DFT results

compound & symmetry & system & theory & ⟨δ⟩ relative to CaSnO3 or SnO2 [mm/s] \\
\hline
monoclinic Li2SnS3 & C2/c & 119Sn Mössbauer spectrum & DFT (r2SCAN) & 1.04 \\
tetragonal Cu10Co4MnSn5S20 & I-4 & 119Sn Mössbauer spectrum & DFT (r2SCAN) & 1.69 \\
InSn2Bi & R3m & 119Sn Mössbauer spectrum & r2SCAN+rVV10 & 2.62 \\
orthorhombic La3Ir2Sn7 & Cmmm & 119Sn Mössbauer spectrum & DFT (r2SCAN) & 1.99 \\
orthorhombic GaSn5 & Cmmm & 119Sn Mössbauer spectrum & DFT (r2SCAN) & 2.87 \\
monoclinic K5GaSn2 & P21/m & 119Sn Mössbauer spectrum & DFT (r2SCAN) & 2.06 \\
tetragonal PuSn2 & I41/amd & 119Sn Mössbauer spectrum & DFT (r2SCAN) & 2.25 \\
BiCm3Sn4O14 & R-3m & 119Sn Mössbauer spectrum & DFT (r2SCAN) & 0.13 \\
tetragonal PuScSn6 & P4/mmm & 119Sn Mössbauer spectrum & DFT (r2SCAN) & 2.44 \\
orthorhombic Y2In2AlSn3 & Pmmm & 119Sn Mössbauer spectrum & DFT (r2SCAN) & 2.37 \\
CoSn3 & Cmce & 119Sn Mössbauer spectrum & DFT (r2SCAN) & 2.18 \\
rhombohedral NaSn3SbTe5 & R3m & 119Sn Mössbauer spectrum & r2SCAN+rVV10 & 3.47 \\
rhombohedral Cu3Sn & R-3m & 119Sn Mössbauer spectrum & DFT (r2SCAN) & 2.20 \\
orthorhombic La4PdSn8 & Pmm2 & 119Sn Mössbauer spectrum & DFT (r2SCAN) & 2.13 \\